gas-phase reaction Te(NHtBu)2 → Te(NHtBu) + NHtBu; PBE0-D3(BJ); Te-N distance to the leaving ligand in the reactant 2.007 Å; total Wiberg-Mayer bond order to the leaving ligand 0.90; relaxed force constant of the bond that breaks 249 N/m; Bader charge on the leaving ligand in the reactant -0.46 e; electronic dissociation energy to unrelaxed fragments 227 kJ/mol
4H-CSi (P6₃mc), boron-vacancy pair (B_Si–Va_Si), on the hexagonal site of Si and the hexagonal site of Si, net spin 2 μB at charge -1 and 3 μB at charge -2, in a metastable form at charge -1; DD-r²SCAN (remark: may be a broken-symmetry spin state; the spin is unsure; the pair isn't bound at some charges; such barriers missed their lab check, and real ones can be far lower); classical capture barrier from the configuration-coordinate curves (electron capture at charge -1) 1.96 eV; Marcus capture barrier (electron capture at charge -1) 1.81 eV
zinc-blende SiGe (F-43m), B on Ge's site next to P on Si's site, an ordered alloy, charge 0, atom: B with 1 P at 2.07 Å and 3 Si at 2.11 Å, part of the defect; HSE06 ΔSCF on r²SCAN geometries (remark: such values missed their lab check, which had only other elements; one k-point can split like atoms by about 0.3 eV); core-level B 1s binding-energy shift (relative to B on Ge's site at charge -1) 0.93 eV
interstitial sulfur within the layer of free-standing single-layer 2H-WS₂; r²SCAN+rVV10 (remark: the same atoms are lower as another defect; such values missed their lab check); transition level above valence band (0/-1) 2.12 eV; transition level below conduction band (0/-1) -0.15 eV; transition level relative to the vacuum level (0/-1) -3.83 eV; transition level above valence band (-1/-2) 2.36 eV; transition level below conduction band (-1/-2) -0.39 eV; transition level relative to the vacuum level (-1/-2) -3.59 eV
180° domain wall on (010) in polar orthorhombic (Pca21) HfO₂, with the tetragonal pattern reversed and the polar layers shifted by half a cell, strained across the polar axis by +1.5% along a and 0% along b; HSE06 on r²SCAN+rVV10 geometries (remark: not checked against measurements); computed band gap (of a single domain, on the supercell's k-mesh) 6.11 eV; computed band gap (with the walls, on the supercell's k-mesh) 5.37 eV; valence band edge relative to a single domain's 0.50 eV; conduction band edge relative to a single domain's -0.24 eV
elementary step Ni(cyclo[CCHCHCHCH])(CH₂CHCH₂)* → Ni(CH₂CHCH₂)* + cyclo[CCHCHCHCH]* over NiSi₂(111) with Si termination; optB88-vdW//rev-vdW-DF2 (remark: this method puts whole depositions too far uphill); reaction energy (each species adsorbed separately) -0.47 eV
the gas-phase dissociative electron attachment e⁻ + Mo(NtBu)2H → Mo(NtBu)2 + H⁻; B2GP-PLYP-D3(BJ)//ωB97X-D3(BJ) (remark: not checked against measurements; a ground state's spin is unsure); thermochemical threshold energy at 0 K 2.68 eV
La₃Sn₇ (Cmmm), r2SCAN structure, axes a < c < b; HSE06; mean Fermi velocity 6.97 ×10⁵ m/s
[Hf(H₂NSO₃)(OH)₃(H₂O)₂] in aqueous solution, distorted octahedral, singlet, ligand bound by 1 sulfuryl O; ligand, in any protonation state: sulfamate; B3LYP-D4/C-PCM with no outer waters; highest harmonic wavenumber 3845 cm-1
e + SiH₂(CF₃) → CF₃ + SiH₂+ + 2e (dissociative ionization, gas phase); CCSD(T)//ωB97X-D3(BJ) (remark: not checked against measurements); thermochemical threshold energy at 0 K 11.71 eV
Al (Fm3̄m), freestanding 2.3-nm-thick (111)-oriented thin film, 10 atomic layers; PBEsol on rescaled r²SCAN geometries (remark: this method missed its lab check on elements' work functions); work function 4.07 eV
α-cristobalite SiO₂(101) with a surface Cl concentration of 4.9 × 10¹⁴ atoms/cm², etch step (*O)3SiCl + HF(g) → (*O)3SiF + HCl(g) (HF replacing Cl), 1.63 nm² cell; RPBE//r²SCAN+rVV10 (remark: not checked against measurements); adsorption energy before reaction (negative if bound) 0.06 eV; reaction energy (from the separated reactants to the separated products) -0.58 eV; reaction energy (from the separated reactants to the adsorbed products, before desorption) -0.45 eV; desorption energy of the gaseous product -0.13 eV
isolated neutral Na–Ag atom pair, lowest electronic state found, the interaction energy over the bare nuclei's repulsion; scalar-relativistic r²SCAN (remark: not checked against measurements); screening function (0.2 Å apart) 0.255; screening function (0.25 Å apart) 0.196; screening function (0.3 Å apart) 0.154; screening function (0.35 Å apart) 0.124; screening function (0.4 Å apart) 0.102; screening function (0.45 Å apart) 0.0835
reaction MoCp(CO)* → Mo(CO)* + (Cp)* on Mo(321); harmonic transition-state theory on RPBE//rev-vdW-DF2 (remark: the barrier may be far too high, as the path may not begin at the reactant's lowest pose; DFT didn't follow the whole path); log10 of the forward rate constant in s⁻¹ (200 °C) 1.6; log10 of the forward rate constant in s⁻¹ (300 °C) 3.6; log10 of the forward rate constant in s⁻¹ (400 °C) 5.0; log10 of the backward rate constant in s⁻¹ (300 °C, per site at unit coverages) 5.0
fragmentation of Ti(CH₃C(CH₂)CH₃)Br₃ into TiBr₃ and CH₃C(CH₂)CH₃ (all adsorbed) on the aluminum-terminated (110) facet of Al₃Ti; harmonic transition-state theory on RPBE//rev-vdW-DF2 (remark: the program warned about an electronic state); log10 of the backward rate constant in s⁻¹ (300 °C, per site at unit coverages) 3.7
H-covered Si(111), reaction SiH3(g) + H* → SiH4(g) (abstraction by a radical) at a surface Si atom, 1.15 nm² cell; RPBE//r²SCAN+rVV10 (remark: r2SCAN+rVV10 missed its lab check on barriers; no saddle was found); overall barrier (largest rise from any state to a later one, desorption included) 0.07 eV
interstitial H near the interface of pseudomorphic Si₀.₇₅Ge₀.₂₅ on Si(001), 1.3 Å into the Si0.75Ge0.25 from interface 1, bonded to 2 Si at charge +1, bonded to 1 Si at charge -1; HSE06 (remark: one site in one model); net spin moment (charge state -1) 0.00 μB; length of the H atom's shortest bond, to Si (charge state -1) 1.689 Å; intrinsic atomic orbital (IAO) charge of the H atom (charge state -1) -0.24 e
polar orthorhombic HfO₂ with Ti substituting for 6.25% of the cations, (111) film at 0% biaxial strain, one quasi-random Hf30Ti2O64 cell; HSE06 on r²SCAN+rVV10 geometries (remark: not checked against measurements); computed band gap (counting any defect levels) 4.68 eV
reaction Sc(Cp)* → Sc(cyclo[CCHCHCHCH])* + H* on Sc/Si-terminated ScSi(010) (axes c < a < b); RPBE//rev-vdW-DF2 (remark: this method puts whole depositions too far uphill; the program warned about an electronic state); reaction energy (each species adsorbed separately) 0.00 eV
bare wurtzite ZnO(101̄0) surface, Cl atom (in Cl3Hf; bonded to Hf, and to Zn of the surface; one of 2 alike) of the adsorbed product of the step HfCl4 → HfCl3* + Cl*, coverage 0.75 per nm²; r²SCAN+rVV10 (remark: the product may have lower forms); bond length Cl-Hf 2.50 Å; bond length Cl-Zn (to the surface) 2.38 Å; height above the adsorbate-free surface's top heavy atom 2.1 Å
perovskite SrHfO₃ supercell of 8 formula units with 2 Hf replaced by Nb and 1 Sr removed, lowest arrangement found, stress-free, space group P1, pseudocubic axes a ≤ b ≤ c, single domain at 0 K and fixed strain; r²SCAN+rVV10 with PBEsol's Born charges and ε∞ (remark: this method missed its lab check; the cell is polar, so this may be a frozen ferroelectric's response); mean static permittivity 41.6; static permittivity along a 41.2; static permittivity along b 42.7; static permittivity along c 40.8
aqueous [Sn(NH₃)₃(H₂O)₂]²⁺ ion, roughly square pyramidal, singlet; B3LYP-D4/C-PCM with no outer waters; highest harmonic wavenumber 3839 cm-1
bare Ir(111), N atom (in C9H17N2Zr; bonded to 2 C and Zr, and to Ir of the surface; one of 2 alike) of reacted ZrCp(NMe2)3 (split into C9H17N2Zr (on Ir) and C2H6N (on Ir)), coverage 0.98 per nm²; r²SCAN ΔSCF on r²SCAN+rVV10 geometries (remark: not checked against measurements; other products may be lower); core-level N 1s binding-energy shift (relative to N bonded to 2 C and Zr in gaseous ZrCp(NMe2)3, after adding the adsorbate-free surface's work function) 1.27 eV; initial-state part of the N 1s shift (relative to N bonded to 2 C and Zr in gaseous ZrCp(NMe2)3, after adding the adsorbate-free surface's work function) 3.58 eV; final-state (screening) part of the N 1s shift (relative to N bonded to 2 C and Zr in gaseous ZrCp(NMe2)3, after adding the adsorbate-free surface's work function) -2.31 eV
rutile TiO2 with 1 Zr for Ti in 8 formula units, (001) film at +2% biaxial strain, space group P1, the ideal rutile cell's axes a ≤ b, single domain at 0 K and fixed strain; PBEsol (remark: the same calculation in r2SCAN+rVV10 missed its lab check; functionals disagree on how polar it is; the cell is polar, so this may be a frozen ferroelectric's response; r2SCAN+rVV10 missed a lab check of how strain shifts anatase's soft mode; undoped rutile TiO2 comes out much too soft); polarization induced by 1 MV/cm (normal to the film, in the softer sense) 18.00 μC/cm²; energy density stored at 1 MV/cm (normal to the film, in the softer sense) 8.35 J/cm³